First-principles data

compound & symmetry & case & functional & remark & result \\
\hline
3C-SiC (space group F-43m) with 0.926% of the C atoms replaced by In (4.5×10²⁰ cm⁻³) & - & periodic array of neutral dopants, at the undoped r2SCAN lattice, site symmetry -43m & r2SCAN & not checked against measurements & average In nearest-neighbor distance 2.292 angstrom; In off-center displacement 0.00 angstrom; total moment μ_tot per dopant 1 μB; mean bond distance between the atom to be replaced and its first neighbours in the perfect host crystal 1.887 angstrom \\
RuCp2 adsorbed on α-cristobalite SiO2(101) with 4.9 single silanols per nm² & - & coverage 0.61 per nm², intact & HSE06-D3//r2SCAN+rVV10 & the same calculation in r2SCAN+rVV10 missed its lab check & E_ads (negative for stable adsorption) -0.86 eV \\
gas-phase ion-pair formation e⁻ + Ga(tBu)2 → Ga(tBu)⁺ + tBu⁻ + e⁻ & - & - & r2SCAN-D4//ωB97X-D3(BJ) & not checked against measurements & reaction threshold energy from thermochemistry at 0 K 7.83 eV \\
hcp Ru(10-11) under a thin melt-quenched RuO2 layer & - & layer of 43 atoms per nm², mean of 2 samples, cut with its top layer 0.34 Å above the next, 105 Å² surface cell & PBEsol + Boltzmann transport & the same calculation in r2SCAN missed its lab check; a learned potential made the layer & diffuse scattering fraction 1 - p (0 for specular scattering) 0.869; one surface's contribution to (ρ − ρ0)d in a thick film, averaged over all current directions 7.87 μΩ cm nm; excess resistivity × film thickness per surface, thick-film limit, for current flow along [1-210] 7.66 μΩ cm nm; excess resistivity × film thickness per surface, thick-film limit, for current flow along [10-1-2] 8.08 μΩ cm nm \\
TiAl3 & I4/mmm & Au on Ti's site, rich limits set by the pure elements or spontaneous vacancies, ignoring other compounds & RPBE on r2SCAN geometries & not checked against measurements & dissolution energy of Au from bulk Au (Ti-rich) 1.49 eV; dissolution energy of Au from bulk Au (Al-rich) -0.06 eV \\
dissociative electron ionisation of isolated Ca(OH)2 (products: Ca(OH), OH⁺, 2 e⁻) & - & - & B2GP-PLYP-D3(BJ)//ωB97X-D3(BJ) & not checked against measurements & reaction threshold energy from thermochemistry at 0 K 17.51 eV \\
gas-phase dissociative ionization e⁻ + Mo(NtBu)2 → Mo(NtBu) + NtBu⁺ (rearranged) + 2 e⁻ & - & - & PBE0-D3(BJ)//ωB97X-D3(BJ) & not checked against measurements; a ground state's spin is unsure & reaction threshold energy from thermochemistry at 0 K 10.72 eV \\
wurtzite AlN with 16.7% Zn and 16.7% Hf on the cation sublattice & - & (0001) film at -1% biaxial strain, one quasi-random Al32Zn8Hf8N48 cell & PBEsol & the same calculation in HSE06 missed its lab check & calculated energy band gap (counting any defect levels) 1.9 eV \\